DFT results

With PBEsol, we obtain for CaSr4Ba in P4/mmm, No. 123 a B_0 of 12 GPa.
Calculations on Au2O3 (digold trioxide) in Fdd2, No. 43 with PBEsol (remark: doubtful: two programs disagree under PBEsol) yield a formation energy per atom of -0.16 eV atom⁻¹. Measurements on it find a formation enthalpy of -13 kJ/mol, or -0.0269 eV/atom.
With PBEsol, we obtain for Al2Ga3P4N in R3m, No. 160 a lowest zone-center optical phonon frequency (negative if imaginary) of 57.89 cm^-1.
With PBEsol, we obtain for PbGeO4 in P21/c, No. 14 a V/N of 10.7 Å^3/atom.
With r2SCAN, we obtain for InP (indium(III) phosphide) in Fm-3m, No. 225 (using the ScP cell parameters) a mean nearest-neighbour (NN) spacing of 2.659 Å and a mean distance d_avg of the 6 nearest atoms from the In site of 2.659 Å.
Calculations on AlIn3N4 in P-43m, No. 215 with r2SCAN yield a V/N of 14.1 Å^3/atom.
Calculations on TaLa2NaS3O3 in Pc, No. 7 with LDA yield a calculated VBM–CBM gap of 2.02 eV.
Calculations on Mg2SSe in P-4m2, No. 115 with vdW-DF2 yield a V/N of 26.2 Å^3/atom.
With HISS, we obtain for In3Pd3Pt3Sc2Zr in Imm2, No. 44 ((100)-plane biaxial strain: -2%) a calculated VBM–CBM gap of 0.00 eV.
With PBEsol, we obtain for Cd5ZnNi4Pd2 in I4/mmm, No. 139 (at 4.5 GPa) (remark: without LO-TO splitting) a maximum zone-center phonon frequency (no LO-TO splitting) of 250 cm^-1.
Calculations on MgGeTe2 in P63mc, No. 186 with LDA yield a B_0 of 35 GPa.
Calculations on Ta3NbSe8 in R3m with rVV10 yield a V/N of 22.9 Å^3/atom.
Calculations on Ga4InP5 in I-4m2, No. 119 (using the InGa4As5 cell parameters) with HSEsol yield a calculated E_g^dir of 1.355 eV.
With HISS, we obtain for LaScGa2 in P4/mmm (+1% uniaxial strain along [001], other dimensions held) a calculated VBM–CBM gap of 0.00 eV.
Calculations on InAl2GaP4 in Pmm2 with GFN1-xTB (tight binding) yield a V/N of 22.7 Å^3/atom.
Calculations on InGaPSb in P3m1 with HSE06 yield a V/N of 27.2 Å^3/atom.